Relaxed structures from a DFT study of vanadium (V, which isn't a vacancy) on Si's site next to interstitial C in SiC (P63mc)

They can include metastable forms and reference structures, such as a clean host or a free molecule. Learned potentials proposed many of the starting structures, and made any amorphous part.

A periodic cell (C201Si199V, charge -1), relaxed in HSE06:
401
Lattice="15.3638 0 0 -7.6819 13.3055 0 0 0 20.1123" pbc="T T T"
C 3.073 5.322 0.97
C -0.001 0 1.887
C 3.073 0.006 1.887
C 6.147 0 1.887
C 9.218 0 1.885
C 12.291 0 1.885
C -1.532 2.664 1.884
C 1.546 2.675 1.893
C 4.599 2.675 1.893
C 7.678 2.664 1.884
C 10.755 2.661 1.885
C -3.073 5.321 1.887
C 0.017 5.323 1.893
C 6.128 5.324 1.893
C 9.219 5.321 1.887
C -4.609 7.983 1.886
C -1.531 7.98 1.887
C 1.544 7.968 1.893
C 4.602 7.968 1.893
C 7.677 7.98 1.887
C -6.146 10.645 1.886
C -3.072 10.645 1.886
C 0.001 10.645 1.887
C 3.073 10.64 1.884
C 6.145 10.645 1.887
C 3.073 5.322 2.355
Si 0.007 1.776 2.511
Si 3.073 1.783 2.524
Si 6.138 1.776 2.511
Si 9.216 1.776 2.51
Si 12.294 1.776 2.51
Si -1.531 4.441 2.511
Si 7.676 4.441 2.511
Si 10.755 4.435 2.514
Si -3.07 7.096 2.512
Si 0.008 7.092 2.524
Si 6.138 7.092 2.524
Si 9.216 7.096 2.512
Si 1.535 9.75 2.511
Si 4.611 9.75 2.511
Si -4.609 9.757 2.511
Si -1.535 9.755 2.512
Si 7.68 9.755 2.512
Si -6.144 12.421 2.512
Si -3.074 12.421 2.512
Si 0 12.418 2.514
Si 3.073 12.415 2.51
Si 6.146 12.418 2.514
Si 1.498 4.413 2.62
Si 4.648 4.413 2.62
Si 3.073 7.141 2.62
C 0 1.771 4.41
C 3.073 1.778 4.424
C 6.146 1.771 4.41
C 9.218 1.774 4.405
C 12.291 1.774 4.405
C -1.54 4.437 4.41
C 7.685 4.437 4.41
C 10.755 4.435 4.408
C -3.072 7.097 4.407
C 0.004 7.094 4.424
C 6.142 7.094 4.424
C 9.218 7.097 4.407
C -4.609 9.757 4.405
C -1.537 9.757 4.407
C 1.533 9.759 4.41
C 4.612 9.759 4.41
C 7.682 9.757 4.407
C -6.145 12.419 4.407
C -3.073 12.419 4.407
C 0 12.419 4.408
C 3.073 12.418 4.405
C 6.145 12.419 4.408
C 1.502 4.415 4.498
C 4.644 4.415 4.498
C 3.073 7.136 4.498
Si 0 -0.001 5.026
Si 3.073 0.001 5.03
Si 6.146 -0.001 5.026
Si 9.218 0 5.024
Si 12.291 0 5.024
Si -1.536 2.662 5.026
Si 7.681 2.662 5.026
Si 10.755 2.661 5.024
Si -3.074 5.323 5.026
Si 9.22 5.323 5.026
Si -4.609 7.984 5.025
Si -1.536 7.983 5.03
Si 7.681 7.983 5.03
Si -6.145 10.644 5.025
Si -3.073 10.644 5.025
Si -0.001 10.645 5.026
Si 3.073 10.644 5.026
Si 6.147 10.645 5.026
Si 1.529 2.649 5.063
Si 4.616 2.649 5.063
Si -0.014 5.322 5.063
Si 3.073 5.322 5.056
Si 6.16 5.322 5.063
Si 1.529 7.996 5.063
Si 4.616 7.996 5.063
C 9.218 0 6.911
C 12.291 0 6.911
C -1.536 2.661 6.914
C 1.535 2.65 6.942
C 4.61 2.65 6.942
C 7.682 2.661 6.914
C 10.755 2.661 6.911
C -3.074 5.324 6.915
C -0.01 5.327 6.942
C 3.073 5.322 6.941
C 6.156 5.327 6.942
C 9.219 5.324 6.915
C -4.609 7.984 6.913
C -1.539 7.985 6.919
C 1.527 7.99 6.942
C 4.618 7.99 6.942
C 7.685 7.985 6.919
C -6.145 10.644 6.913
C -3.073 10.644 6.913
C -0.002 10.645 6.915
C 3.073 10.644 6.914
C 6.147 10.645 6.915
C -7.681 13.304 6.915
C -4.609 13.302 6.919
C -1.537 13.304 6.915
Si 7.682 0.886 7.54
Si 10.755 0.887 7.539
Si 13.828 0.886 7.54
Si 9.219 3.549 7.54
Si 12.29 3.549 7.54
Si 10.755 6.21 7.541
Si -3.075 8.871 7.542
Si 9.22 8.871 7.542
Si -4.609 11.529 7.542
Si -1.537 11.531 7.541
Si 1.535 11.532 7.54
Si 4.61 11.532 7.54
Si 7.683 11.531 7.541
Si 1.537 0.88 7.554
Si 4.609 0.88 7.554
Si -0.002 3.547 7.552
Si 3.073 3.545 7.558
Si 6.147 3.547 7.552
Si -1.543 6.213 7.554
Si 1.533 6.211 7.558
Si 4.612 6.211 7.558
Si 7.688 6.213 7.554
Si -0.006 8.874 7.554
Si 3.073 8.873 7.552
Si 6.152 8.874 7.554
C 1.537 0.882 9.442
C 4.609 0.882 9.442
C 7.682 0.886 9.431
C 10.755 0.887 9.431
C 13.828 0.886 9.431
C -0.002 3.547 9.44
C 3.073 3.546 9.445
C 6.147 3.547 9.44
C 9.219 3.549 9.431
C 12.29 3.549 9.431
C -1.541 6.212 9.442
C 1.535 6.21 9.445
C 4.611 6.21 9.445
C 7.686 6.212 9.442
C 10.755 6.211 9.432
C -3.075 8.871 9.435
C -0.005 8.873 9.442
C 3.073 8.873 9.44
C 6.15 8.873 9.442
C 9.22 8.871 9.435
C -4.609 11.529 9.435
C -1.538 11.53 9.432
C 1.535 11.532 9.431
C 4.61 11.532 9.431
C 7.684 11.53 9.432
Si 9.218 0 10.052
Si 12.291 0 10.052
Si 1.535 2.659 10.058
Si 4.61 2.659 10.058
Si 7.684 2.66 10.052
Si 10.755 2.661 10.052
Si 13.825 2.66 10.052
Si -0.003 5.323 10.058
Si 3.073 5.322 10.059
Si 6.148 5.323 10.058
Si 9.221 5.323 10.055
Si 12.288 5.323 10.055
Si -4.609 7.984 10.056
Si -1.54 7.986 10.059
Si 1.535 7.985 10.058
Si 4.611 7.985 10.058
Si 7.686 7.986 10.059
Si -6.145 10.644 10.056
Si -3.073 10.644 10.056
Si -0.002 10.646 10.055
Si 3.073 10.647 10.052
Si 6.148 10.646 10.055
Si -4.609 13.301 10.059
Si -1.536 13.302 10.055
Si 7.681 13.302 10.055
C 9.218 0 11.937
C 12.291 0 11.937
C 1.534 2.659 11.94
C 4.611 2.659 11.94
C 7.686 2.659 11.933
C 10.755 2.661 11.937
C 13.823 2.659 11.933
C -0.002 5.321 11.94
C 3.073 5.322 11.939
C 6.148 5.321 11.94
C 9.222 5.323 11.937
C 12.288 5.323 11.937
C -4.609 7.984 11.942
C -1.54 7.985 11.941
C 1.536 7.986 11.94
C 4.61 7.986 11.94
C 7.685 7.985 11.941
C -6.145 10.644 11.942
C -3.073 10.644 11.942
C -0.002 10.647 11.937
C 3.073 10.649 11.933
C 6.148 10.647 11.937
C -4.609 13.302 11.941
C -1.535 13.302 11.937
C 7.681 13.302 11.937
Si -0.006 1.771 12.561
Si 3.073 1.771 12.565
Si 6.151 1.771 12.561
Si 9.22 1.773 12.567
Si 12.29 1.773 12.567
Si -1.542 4.432 12.561
Si 1.538 4.436 12.567
Si 4.608 4.436 12.567
Si 7.688 4.432 12.561
Si 10.755 4.434 12.569
Si -3.074 7.096 12.572
Si -0.003 7.098 12.565
Si 3.073 7.095 12.567
Si 6.149 7.098 12.565
Si 9.219 7.096 12.572
Si -4.609 9.757 12.573
Si -1.537 9.758 12.572
Si 1.536 9.764 12.561
Si 4.609 9.764 12.561
Si 7.682 9.758 12.572
Si -6.146 12.418 12.572
Si -3.072 12.418 12.572
Si 0.001 12.419 12.569
Si 3.073 12.42 12.567
Si 6.145 12.419 12.569
C -0.011 1.768 14.443
C 3.073 1.77 14.449
C 6.157 1.768 14.443
C -1.547 4.429 14.443
C 7.693 4.429 14.443
C -0.003 7.098 14.449
C 6.149 7.098 14.449
C 1.537 9.77 14.443
C 4.609 9.77 14.443
C 9.221 1.772 14.457
C 12.288 1.772 14.457
C 1.537 4.435 14.454
C 4.609 4.435 14.454
C 10.755 4.434 14.458
C -3.073 7.096 14.462
C 3.073 7.096 14.454
C 9.219 7.096 14.462
C -4.609 9.757 14.463
C -1.536 9.758 14.462
C 7.682 9.758 14.462
C -6.146 12.418 14.462
C -3.072 12.418 14.462
C 0.001 12.419 14.458
C 3.073 12.422 14.457
C 6.144 12.419 14.458
Si 3.073 0.001 15.085
Si 6.148 0 15.081
Si 9.219 0 15.082
Si 12.29 0 15.082
Si 15.361 0 15.081
Si 1.524 2.652 15.054
Si 4.622 2.652 15.054
Si 7.686 2.659 15.077
Si 10.755 2.66 15.082
Si 13.824 2.659 15.077
Si -0.014 5.316 15.054
Si 3.073 5.322 15.094
Si 6.16 5.316 15.054
Si 9.22 5.32 15.081
Si 12.289 5.32 15.081
Si -4.609 7.983 15.087
Si -1.535 7.983 15.085
Si 1.535 7.999 15.054
Si 4.611 7.999 15.054
Si 7.681 7.983 15.085
Si -6.146 10.645 15.087
Si -3.072 10.645 15.087
Si 0.001 10.647 15.081
Si 3.073 10.649 15.077
Si 6.144 10.647 15.081
C 1.509 2.64 16.915
C 4.636 2.64 16.915
C -0.032 5.309 16.915
C 6.177 5.309 16.915
C 1.532 8.017 16.915
C 4.614 8.017 16.915
C 3.073 0.002 16.971
C 9.219 0.001 16.967
C 12.29 0.001 16.967
C 7.686 2.659 16.962
C 10.755 2.66 16.967
C 13.824 2.659 16.962
C 3.073 5.322 16.999
C 9.223 5.32 16.965
C 12.287 5.32 16.965
C -4.609 7.983 16.971
C -1.535 7.983 16.971
C 7.681 7.983 16.971
C -6.146 10.645 16.971
C -3.072 10.645 16.971
C -0.001 10.649 16.965
C 3.073 10.649 16.962
C 6.146 10.649 16.965
C -1.532 13.303 16.965
C 7.678 13.303 16.965
Si 3.073 3.454 17.523
Si 1.455 6.256 17.523
Si 4.691 6.256 17.523
Si 1.529 0.885 17.6
Si 4.616 0.885 17.6
Si 7.683 0.887 17.597
Si 10.755 0.887 17.597
Si 13.827 0.887 17.597
Si 0.002 3.549 17.582
Si 6.144 3.549 17.582
Si 9.219 3.548 17.597
Si 12.291 3.548 17.597
Si -1.541 6.204 17.6
Si 7.687 6.204 17.6
Si 10.755 6.207 17.599
Si -3.071 8.869 17.602
Si 0.002 8.877 17.6
Si 3.073 8.869 17.582
Si 6.143 8.877 17.6
Si 9.217 8.869 17.602
Si -4.609 11.533 17.602
Si -1.534 11.533 17.599
Si 1.537 11.532 17.597
Si 4.609 11.532 17.597
Si 7.68 11.533 17.599
C 3.073 3.321 19.328
C 1.34 6.323 19.328
C 4.806 6.323 19.328
C 1.517 0.871 19.493
C 4.629 0.871 19.493
C 7.684 0.887 19.489
C 10.755 0.887 19.489
C 13.825 0.887 19.489
C 9.219 3.546 19.489
C 12.29 3.546 19.489
C 0.006 3.552 19.478
C 6.139 3.552 19.478
V 3.073 5.322 19.471
C -1.56 6.2 19.493
C 7.705 6.2 19.493
C 10.755 6.208 19.49
C -3.072 8.87 19.492
C -0.004 8.895 19.493
C 3.073 8.863 19.478
C 6.149 8.895 19.493
C 9.218 8.87 19.492
C -4.609 11.532 19.492
C -1.535 11.532 19.49
C 1.538 11.533 19.489
C 4.608 11.533 19.489
C 7.681 11.532 19.49
Si 3.073 0.008 20.106
Si 9.219 0 20.109
Si 12.29 0 20.109
Si -1.528 2.666 20.105
Si 1.554 2.667 20.1
Si 4.591 2.667 20.1
Si 7.674 2.666 20.105
Si 10.755 2.66 20.109
Si 0.014 5.335 20.1
Si 6.131 5.335 20.1
Si 9.224 5.322 20.11
Si 12.286 5.322 20.11
Si -4.609 7.982 20.11
Si -1.529 7.979 20.106
Si 1.532 7.965 20.1
Si 4.613 7.965 20.1
Si 7.675 7.979 20.106
Si -6.147 10.645 20.11
Si -3.072 10.645 20.11
Si -0.002 10.649 20.11
Si 3.073 10.635 20.105
Si 6.148 10.649 20.11
Si -1.533 13.301 20.11
Si 7.679 13.301 20.11

A periodic cell (C201Si199V, charge +1, net moment 2 μB), relaxed in DD-r2SCAN (15.1% exact exchange):
401
Lattice="15.3472 0 0 -7.6736 13.291 0 0 0 20.0951" pbc="T T T"
Si 3.069 0 -0.002
Si 10.742 2.659 0.005
Si -6.139 10.633 -0.002
Si -3.07 10.633 -0.002
C -1.502 2.669 1.845
C 7.639 2.669 1.845
C -3.044 5.341 1.845
C 9.182 5.341 1.845
C 1.526 13.257 1.845
C 4.611 13.257 1.845
C 0.001 0 1.884
C 3.069 0.001 1.883
C 6.137 0 1.884
C 1.541 2.661 1.878
C 4.597 2.661 1.878
C 0.004 5.319 1.877
C 3.069 5.318 1.88
C 6.134 5.319 1.877
C -4.605 7.977 1.884
C -1.529 7.979 1.878
C 1.536 7.974 1.88
C 4.602 7.974 1.88
C 7.667 7.979 1.878
C -6.14 10.633 1.883
C -3.07 10.633 1.883
C -0.001 10.626 1.878
C 3.069 10.628 1.877
C 6.139 10.626 1.878
C 10.742 2.659 1.951
Si 9.101 1.711 2.44
Si 12.384 1.711 2.44
Si 10.742 4.554 2.44
Si 0.019 1.773 2.509
Si 3.069 1.773 2.51
Si 6.118 1.773 2.509
Si -1.527 4.435 2.497
Si 1.538 4.432 2.508
Si 4.6 4.432 2.508
Si 7.665 4.435 2.497
Si -3.06 7.106 2.509
Si 0.002 7.091 2.508
Si 3.069 7.089 2.509
Si 6.135 7.091 2.508
Si 9.198 7.106 2.509
Si -4.605 9.75 2.512
Si -1.535 9.747 2.51
Si 1.534 9.743 2.508
Si 4.604 9.743 2.508
Si 7.673 9.747 2.51
Si -6.137 12.404 2.512
Si -3.072 12.404 2.512
Si -0.01 12.388 2.509
Si 3.069 12.396 2.497
Si 6.148 12.388 2.509
V 10.742 2.659 4.191
C 9.04 1.675 4.297
C 12.445 1.675 4.297
C 10.742 4.625 4.297
C 0.024 1.776 4.402
C 3.069 1.772 4.4
C 6.113 1.776 4.402
C -1.537 4.43 4.393
C 1.536 4.432 4.4
C 4.602 4.432 4.4
C 7.674 4.43 4.393
C -3.055 7.109 4.402
C 0.002 7.09 4.4
C 3.069 7.089 4.401
C 6.136 7.09 4.4
C 9.193 7.109 4.402
C -4.605 9.749 4.403
C -1.536 9.747 4.4
C 1.534 9.745 4.4
C 4.603 9.745 4.4
C 7.673 9.747 4.4
C -6.138 12.405 4.403
C -3.071 12.405 4.403
C -0.01 12.382 4.402
C 3.069 12.407 4.393
C 6.148 12.382 4.402
Si 0.002 -0.001 5.021
Si 3.069 0 5.023
Si 6.135 -0.001 5.021
Si -1.51 2.658 5.016
Si 1.546 2.661 5.023
Si 4.592 2.661 5.023
Si 7.647 2.658 5.016
Si -3.058 5.339 5.016
Si 0.003 5.319 5.019
Si 3.069 5.319 5.022
Si 6.135 5.319 5.019
Si 9.195 5.339 5.016
Si -4.605 7.978 5.021
Si -1.528 7.984 5.023
Si 1.536 7.974 5.022
Si 4.601 7.974 5.022
Si 7.665 7.984 5.023
Si -6.139 10.633 5.023
Si -3.07 10.633 5.023
Si -0.004 10.622 5.023
Si 3.069 10.629 5.019
Si 6.142 10.622 5.023
Si 1.521 13.269 5.016
Si 4.617 13.269 5.016
C 10.743 2.659 5.932
C 3.069 0 6.907
C 6.141 0.002 6.908
C 9.21 0.007 6.911
C 12.275 0.007 6.911
C 15.344 0.002 6.908
C 1.536 2.658 6.908
C 4.601 2.658 6.908
C 7.68 2.658 6.911
C 13.805 2.658 6.911
C -0.002 5.316 6.906
C 3.069 5.317 6.907
C 6.14 5.316 6.906
C 9.212 5.311 6.911
C 12.273 5.311 6.911
C -1.534 7.977 6.908
C 1.534 7.975 6.907
C 4.604 7.975 6.907
C 7.672 7.977 6.908
C 10.742 7.972 6.908
C -6.139 10.633 6.907
C -3.07 10.633 6.907
C -0.002 10.631 6.908
C 3.069 10.635 6.906
C 6.14 10.631 6.908
C 10.742 2.659 7.244
Si 1.535 0.886 7.538
Si 4.602 0.886 7.538
Si 7.67 0.884 7.548
Si 13.815 0.884 7.548
Si 0.01 3.545 7.539
Si 3.069 3.546 7.54
Si 6.128 3.545 7.539
Si -1.529 6.212 7.539
Si 1.536 6.204 7.536
Si 4.602 6.204 7.536
Si 7.667 6.212 7.539
Si 10.742 6.207 7.548
Si -3.07 8.862 7.538
Si 0.001 8.86 7.54
Si 3.069 8.859 7.536
Si 6.137 8.86 7.54
Si 9.208 8.862 7.538
Si -4.605 11.519 7.536
Si -1.536 11.519 7.538
Si 1.529 11.51 7.539
Si 4.608 11.51 7.539
Si 7.674 11.519 7.538
Si 10.742 0.787 7.629
Si 9.121 3.595 7.629
Si 12.364 3.595 7.629
C 1.534 0.886 9.427
C 4.604 0.886 9.427
C 7.675 0.887 9.438
C 13.81 0.887 9.438
C 0.001 3.544 9.429
C 3.069 3.545 9.428
C 6.137 3.544 9.429
C -1.535 6.205 9.429
C 1.534 6.203 9.426
C 4.604 6.203 9.426
C 7.673 6.205 9.429
C 10.742 6.201 9.438
C -3.07 8.861 9.427
C 0 8.861 9.428
C 3.069 8.861 9.426
C 6.138 8.861 9.428
C 9.208 8.861 9.427
C -4.605 11.519 9.426
C -1.535 11.519 9.427
C 1.532 11.518 9.429
C 4.605 11.518 9.429
C 7.673 11.519 9.427
C 10.742 0.864 9.485
C 9.189 3.556 9.485
C 12.296 3.556 9.485
Si 3.069 -0.001 10.049
Si 3.069 5.317 10.048
Si 1.534 7.975 10.048
Si 4.603 7.975 10.048
Si -6.138 10.634 10.049
Si -3.071 10.634 10.049
Si -1.519 2.654 10.077
Si 1.537 2.657 10.051
Si 4.6 2.657 10.051
Si 7.657 2.654 10.077
Si 10.742 2.659 10.08
Si -3.065 5.333 10.077
Si 0.002 5.318 10.051
Si 6.136 5.318 10.051
Si 9.203 5.333 10.077
Si -4.605 7.979 10.053
Si -1.535 7.978 10.051
Si 7.673 7.978 10.051
Si -0.003 10.631 10.051
Si 3.069 10.631 10.051
Si 6.141 10.631 10.051
Si -7.67 13.289 10.053
Si -1.539 13.289 10.053
Si 1.522 13.279 10.077
Si 4.615 13.279 10.077
C 0.001 0 11.936
C 3.069 0 11.931
C 6.137 0 11.936
C -1.53 2.656 11.95
C 1.535 2.658 11.933
C 4.603 2.658 11.933
C 7.668 2.656 11.95
C -3.069 5.323 11.95
C -0.001 5.317 11.933
C 3.069 5.317 11.93
C 6.138 5.317 11.933
C 9.207 5.323 11.95
C -4.605 7.977 11.936
C -1.536 7.976 11.933
C 1.534 7.975 11.93
C 4.603 7.975 11.93
C 7.674 7.976 11.933
C -6.139 10.633 11.931
C -3.07 10.633 11.931
C -0.001 10.633 11.933
C 3.069 10.633 11.933
C 6.139 10.633 11.933
C 1.53 13.288 11.95
C 4.608 13.288 11.95
C 10.742 2.659 11.95
Si 0.005 1.77 12.57
Si 3.069 1.771 12.561
Si 6.133 1.77 12.57
Si 9.204 1.77 12.574
Si 12.281 1.77 12.574
Si -1.532 4.432 12.569
Si 1.535 4.43 12.56
Si 4.602 4.43 12.56
Si 7.67 4.432 12.569
Si 10.742 4.435 12.574
Si -3.07 7.095 12.57
Si 0 7.09 12.56
Si 3.069 7.089 12.559
Si 6.138 7.09 12.56
Si 9.208 7.095 12.57
Si -4.605 9.749 12.562
Si -1.536 9.748 12.561
Si 1.533 9.746 12.56
Si 4.604 9.746 12.56
Si 7.674 9.748 12.561
Si -6.138 12.404 12.562
Si -3.072 12.404 12.562
Si -0.006 12.402 12.57
Si 3.069 12.402 12.569
Si 6.143 12.402 12.57
C 3.069 1.771 14.449
C 1.535 4.43 14.448
C 4.603 4.43 14.448
C -0.001 7.09 14.448
C 3.069 7.089 14.448
C 6.139 7.09 14.448
C -1.536 9.748 14.449
C 1.533 9.747 14.448
C 4.604 9.747 14.448
C 7.674 9.748 14.449
C 0.001 1.771 14.456
C 6.137 1.771 14.456
C 9.207 1.772 14.459
C 12.278 1.772 14.459
C -1.534 4.431 14.455
C 7.672 4.431 14.455
C 10.742 4.431 14.459
C -3.07 7.091 14.456
C 9.208 7.091 14.456
C -4.605 9.748 14.45
C -6.138 12.405 14.45
C -3.071 12.405 14.45
C -0.003 12.405 14.456
C 3.069 12.404 14.455
C 6.14 12.405 14.456
Si 0.002 -0.001 15.073
Si 3.069 0 15.071
Si 6.136 -0.001 15.073
Si -1.533 2.659 15.074
Si 1.536 2.658 15.07
Si 4.601 2.658 15.07
Si 7.671 2.659 15.074
Si 10.742 2.659 15.075
Si -3.069 5.318 15.074
Si 0.002 5.318 15.068
Si 3.069 5.317 15.068
Si 6.136 5.318 15.068
Si 9.206 5.318 15.074
Si -4.605 7.978 15.073
Si -1.534 7.977 15.07
Si 1.534 7.975 15.068
Si 4.603 7.975 15.068
Si 7.672 7.977 15.07
Si -6.139 10.633 15.071
Si -3.07 10.633 15.071
Si -0.002 10.632 15.07
Si 3.069 10.63 15.068
Si 6.14 10.632 15.07
Si 1.534 13.29 15.074
Si 4.604 13.29 15.074
C 0.002 5.318 16.949
C 6.135 5.318 16.949
C 3.069 10.63 16.949
C 0.002 -0.001 16.955
C 3.069 0 16.955
C 6.136 -0.001 16.955
C 9.208 -0.001 16.957
C 12.277 -0.001 16.957
C -1.535 2.66 16.957
C 1.536 2.658 16.952
C 4.602 2.658 16.952
C 7.672 2.66 16.957
C 10.742 2.659 16.958
C -3.069 5.317 16.957
C 3.069 5.317 16.952
C 9.207 5.317 16.957
C -4.605 7.977 16.955
C -1.535 7.977 16.952
C 1.534 7.975 16.952
C 4.603 7.975 16.952
C 7.672 7.977 16.952
C -6.139 10.633 16.955
C -3.07 10.633 16.955
C -0.002 10.632 16.952
C 6.14 10.632 16.952
Si 1.535 0.886 17.582
Si 4.602 0.886 17.582
Si 7.67 0.885 17.577
Si 10.742 0.888 17.581
Si 13.815 0.885 17.577
Si 0.005 3.548 17.574
Si 3.069 3.546 17.579
Si 6.133 3.548 17.574
Si 9.209 3.544 17.582
Si 12.276 3.544 17.581
Si -1.53 6.206 17.574
Si 1.536 6.204 17.579
Si 4.602 6.204 17.579
Si 7.668 6.206 17.574
Si 10.742 6.207 17.577
Si -3.069 8.862 17.582
Si 0 8.86 17.579
Si 3.069 8.859 17.579
Si 6.137 8.86 17.579
Si 9.207 8.862 17.582
Si -4.605 11.519 17.583
Si -1.536 11.518 17.582
Si 1.534 11.513 17.574
Si 4.604 11.513 17.574
Si 7.674 11.518 17.582
C 1.535 0.887 19.473
C 4.603 0.887 19.473
C 7.67 0.885 19.465
C 10.742 0.888 19.48
C 13.815 0.885 19.465
C 0.008 3.55 19.46
C 3.069 3.547 19.469
C 6.13 3.55 19.46
C 9.209 3.544 19.48
C 12.276 3.544 19.48
C -1.526 6.208 19.46
C 1.537 6.204 19.469
C 4.601 6.204 19.469
C 7.664 6.208 19.46
C 10.742 6.206 19.465
C -3.069 8.861 19.473
C 0.001 8.86 19.469
C 3.069 8.858 19.469
C 6.137 8.86 19.469
C 9.207 8.861 19.473
C -4.605 11.519 19.474
C -1.535 11.518 19.473
C 1.535 11.509 19.46
C 4.603 11.509 19.46
C 7.673 11.518 19.473
Si 0.002 -0.001 20.091
Si 6.136 -0.001 20.091
Si -1.519 2.662 20.066
Si 1.538 2.66 20.088
Si 4.6 2.66 20.088
Si 7.657 2.662 20.066
Si -3.059 5.329 20.066
Si 0.005 5.32 20.086
Si 3.069 5.318 20.09
Si 6.133 5.32 20.086
Si 9.197 5.329 20.066
Si -4.605 7.978 20.091
Si -1.532 7.978 20.088
Si 1.535 7.974 20.09
Si 4.603 7.974 20.09
Si 7.67 7.978 20.088
Si -0.001 10.629 20.088
Si 3.069 10.627 20.086
Si 6.139 10.629 20.088
Si 1.529 13.276 20.066
Si 4.608 13.276 20.066
